Calculated properties

[TM] Cu2ZnSnS4 (space group I-42m), Pb substituting for Zn, 1 in 4: calculated gap between filled and empty levels = 0.109 eV
[r²SCAN] Mg9Si5 (space group P63/m, No. 176), Au_{Si} (site 3 of 3), on 1 of 10 sublattice sites: substitution energy = -0.57 eV
[r²SCAN] AsCaNi4P2 (space group P4/mmm, No. 123), neutral V_{P}, 32 atoms/cell: density of states within about 0.4 eV of the Fermi level = 0.547 states/eV per atom
[r2SCAN+rVV10] Ti3Sn (space group Pm-3m), Pt substituting for Ti, 1 in 24: density of states within about 0.4 eV of the Fermi level = 1.345 states/eV per atom
[HSE06] AlGa2Si3P3 (space group Cm): formation energy = -0.35 eV per atom
[r2SCAN+SOC] PbPd2Sc2 (space group P4/mbm, No. 127): density of states within about 0.4 eV of the Fermi level = 0.518 states/eV per atom
[HSE06] Cl5FRb2Re (space group I4mm, No. 107), Se_{Cl} (site 1 of 2), on 1 of 20 sublattice sites: lattice constant a = 7.275 Å, lattice constant c = 9.759 Å, mean distance from the doped site to its nearest neighbour = 2.217 Å, change in volume per atom = 0.344 %
[r2SCAN+rVV10] Ca3Au2Ga7 (space group C2/m), neutral H interstitial, 36-atom cell: density of states within about 0.4 eV of the Fermi level = 0.319 states/eV per atom
[r2SCAN+D3(BJ)] D0a Cu3Ti(100) slab, 8.5 Å thick layer: density of states within about 0.2 eV of the Fermi level = 0.725 states/eV per atom
[PBEsol] Cd4S4SeZn(100) slab (space group Imm2, No. 44), 8.1 Å thick layer: surface energy = 0.40 J/m²
[HSE06] Br6InRb2Sc (space group R-3, No. 148), neutral In_{i}, 30 atoms/cell: largest shift of a host atom = 1.384 Å
[vdW-DF-cx] Au4Cu(100) slab (space group I4/m, No. 87), 9.6 Å thick layer: density of states within about 0.2 eV of the Fermi level = 0.283 states/eV per atom